Simulation summary

When platinum at the cadmium position (PtCd) in ordered Mg0.75Cd0.25Te in P-43m (chemically ordered alloy) is calculated with r²SCAN+rVV10 with HSE06 band edges (remark: such peaks were too low in GaN), the luminescence band maximum for radiative capture of a hole by the defect with charge -1 is 1.39 eV.

When SiO2/GaN(1-100) interface with a nearby oxygen vacancy (site with 1 Ga and 1 Si neighbors in amorphous SiO2, 0.7 Å away from interface 1) is calculated with HISS (remark: one site in one model; shallow levels aren't counted), the charge state with minimum formation energy at the GaN VBM is 2 e and the stable charge state for the Fermi level at the GaN conduction band minimum is 0.00 e.

When the splitting of surface-bound SiH2CH3 into surface-bound SiHCH3 and one hydrogen adatom on the nickel/silicon-terminated (010) face of NiSi (b the shortest axis, c the longest) is calculated with optB88-vdW//rev-vdW-DF2 (remark: the same calculation in rev-vdW-DF2 missed its lab check; a bond is so stretched that an adsorbate may be little more than its pieces; the path may not begin at the reactant's pose; no saddle, as the path falls straight to the products), the energy of the highest point on the proposed path relative to the adsorbed reactant is 0.07 eV.

We ran rev-vdW-DF2//r²SCAN+rVV10 on the reaction H(surface) + 1/2 Cl2(g) → Cl(surface) + 1/2 H2(g) on germanium (100)-(2×1) with a single hydrogen on each dimer atom, after 3.1 H per nm² are replaced by chlorine (1.28 nm² surface cell) (remark: r2SCAN+rVV10 missed its lab check on metals) and found that its mean differential reaction energy over the range from zero to this coverage is -1.57 eV.

We ran ωB97M-V//r²SCAN+rVV10 on the reaction O-H* + O-Zr(OH)3* → (O)2Zr(OH)2* + H2O (condensation; following O-H* + ZrCl4 → O-ZrCl3* + HCl and then O-ZrCl3* + H2O → O-ZrCl2(OH)* + HCl and then O-ZrCl2(OH)* + H2O → O-ZrCl(OH)2* + HCl and then O-ZrCl(OH)2* + H2O → O-Zr(OH)3* + HCl; the grafted Zr is bonded to two O and one OH of the surface) on hydroxylated monoclinic HfO2(-111), with 2.3 terminal OH and 2.3 bridging OH per nm² (1.31 nm² cell) (remark: not checked against measurements) and found that its activation energy is 1.07 eV, its barrier for the back reaction of the adsorbed products is 0.16 eV and its overall reaction barrier, maximum energy rise from any state to a subsequent state, including product desorption is 2.20 eV.

When Al(N(CH3)2)3 adsorbed on Al-terminated θ-CuAl2(001) precovered with 3.8 N(CH3)2 per nm² (1.83 nm² cell) is calculated with r²SCAN+rVV10//rev-vdW-DF2 (remark: a rough estimate, and no saddle), the adlayer penetration energy, referenced to the gas-phase molecule is 0.11 eV.

When interstitial O in amorphous In-Zn oxide (In:Zn = 2:1) (mean over sites) is calculated with HSE06 (relaxed in HSE06) + transition-state theory with r²SCAN prefactors (remark: a learned potential made the glass; not checked against measurements; it may sooner change its charge at most sites; a lower hop is often missed), the log10 k_hop, O-O bond passing to a different O pair via the lowest barrier, k in s⁻¹, q = 0, 100 °C is -5.6, the log10 k_hop, O-O bond passing to a different O pair via the lowest barrier, k in s⁻¹, q = 0, 250 °C is -0.1 and the log10 k_hop, O-O bond passing to a different O pair via the lowest barrier, k in s⁻¹, q = 0, 400 °C is 2.9.

When a shorted metal-ferroelectric-metal structure of Pca2_1 ZrO2(001) with W(110) as top and bottom electrodes (8 cation planes thick, bcc W strained to fit the film, abrupt single-domain model, polarization counted from cubic fluorite, with 1/2 F added for each outermost cation at its top interface, at the bottom electrode) is calculated with RPBE on r²SCAN+rVV10 geometries (remark: the same calculation in r2SCAN+rVV10 missed its lab check; includes any change in the interface's bonding), the change in electron barrier height on polarisation reversal (pointing away from the electrode minus towards it) is -0.30 eV.

We ran binary-encounter-Bethe (BEB) theory on G0W0 levels//ωB97X-D3(BJ) on gaseous ZnMe(SMe) (name: (methanethiolato)(methyl)zinc) (remark: not checked against measurements) and found that its ⟨σ_ion v⟩ for Maxwellian electrons at kT_e = 2 eV is 5.5e-16 m³/s, its ⟨σ_ion v⟩ for Maxwellian electrons at kT_e = 3 eV is 3.8e-15 m³/s, its ⟨σ_ion v⟩ for Maxwellian electrons at kT_e = 5 eV is 2.2e-14 m³/s and its ⟨σ_ion v⟩ for Maxwellian electrons at kT_e = 10 eV is 1e-13 m³/s.

When an In atom (bonded to 5 O at 2.05 to 2.39 Å) in a-InZnO (In:Zn = 1:2) (no defects, quench #6) is calculated with r2SCAN (remark: such values missed their lab check, which had only other elements; a learned potential made the glass), the ¹¹⁵In quadrupolar coupling constant C_Q is 254 MHz and the asymmetry parameter η of the electric field gradient tensor is 0.56.

We ran HSE06 on r²SCAN geometries on an O atom (bonded to 3 In; 3.08 Å from the defect) at an O vacancy (charge 0; the missing O was bonded to 2 In and 1 Ga; nearest metals In at 1.7 Å, Ga at 1.8 Å, In at 2.6 Å, Zn at 3.7 Å and Ga at 3.8 Å) in amorphous phase of In-Ga-Zn-O with 10:1:1 cation stoichiometry (remark: such values missed their lab check; a learned potential made the glass) and found that its nuclear quadrupole coupling constant C_Q of ¹⁷O is 5.77 MHz.

We ran r2SCAN on magnesium at the gallium position adjacent to zinc at the gallium position (MgGa–ZnGa) in GaN (spin state with total moment 2 μB for defect charge 0 and 1 μB for defect charge -1) (remark: depends on the cell's size; this method missed its lab check) and found that its charge-state transition level (0/-) referenced to the VBM is 0.16 eV and its charge-state transition level (0/-) under the CBM is 2.21 eV.

We ran HSE06 on a substitutional platinum dopant adjacent to a substitutional zinc dopant (PtSi–ZnSi) in Si (charge -1, spin 1/2, about Cs symmetry, nucleus: Si with 3 Si at 2.33 to 2.35 Å and 1 Zn at 2.35 Å, 3.9 Å from the atom with the most spin) (remark: sensitive to the k-mesh; rough, as it's sensitive to the k-mesh; the isotropic part lacks core polarization) and found that its ²⁹Si principal hyperfine coupling constant (smallest in magnitude) is -47.3 MHz, its intermediate-magnitude principal value of the ²⁹Si hyperfine tensor is -48.0 MHz and its ²⁹Si principal hyperfine coupling constant of largest magnitude is -70.9 MHz.

When an O atom (bonded to 2 In and 1 Ga; 3.47 Å from the defect) at interstitial H (charge -1; as a hydroxyl; nearest metals In at 2.8 Å, In at 2.9 Å, Ga at 2.9 Å, In at 3.0 Å and In at 3.1 Å) in a-InGaO (In:Ga = 2:1) is calculated with r2SCAN (remark: not checked against measurements; a learned potential made the glass; metals trap two of the electrons, and in HSE06 such forms are almost never as stable as charge +1; includes a lasting rearrangement of the glass; without the cell's charged background, about 0.2 eV higher per unit of positive charge; with the core hole its sign may differ), the initial-state O 1s core-level binding energy shift relative to the O average in the defect-free film is -0.09 eV and the change in the atom's initial-state O 1s binding energy on introducing the defect is -0.02 eV.

We ran r2SCAN on a Zn atom (bonded to 4 O; 3.48 Å from the defect) at an O vacancy (charge 0; the missing O was bonded to 2 Ga and 1 Zn; nearest metals Ga at 1.3 Å, Zn at 1.8 Å, Ga at 2.4 Å, Ga at 2.9 Å and Zn at 3.5 Å) in amorphous Ga-Zn oxide (Ga:Zn = 5:1) (remark: such values missed their lab check; a learned potential made the glass) and found that its ⁶⁷Zn C_Q is 16.4 MHz and its asymmetry parameter η of the electric field gradient tensor is 0.76.

When a Ga atom (bonded to 4 O; 3.60 Å from the defect) at an O vacancy (charge 0; the missing O was bonded to 3 Ga; nearest metals Ga at 1.4 Å, Ga at 1.6 Å, Ga at 2.3 Å, Ga at 3.1 Å and Ga at 3.6 Å) in amorphous Ga2O3 is calculated with r2SCAN (remark: not checked against measurements; a learned potential made the glass; with the core hole its sign may differ), the initial-state Ga 1s core-level binding energy shift relative to the Ga average in the defect-free film is 0.15 eV and the change in the atom's initial-state Ga 1s binding energy on introducing the defect is 0.00 eV.